DFT results

formula, space group, theory, result
Cs2PuCl6, P-3m1, HISS, net magnetic moment 0.4 μB/atom
NbW2AlN4 (niobium tungsten aluminum nitride), "P3m1, No. 156", PET-OMat-S (machine-learned potential), lowest optical phonon at the zone centre (negative if imaginary) 42.09 cm⁻¹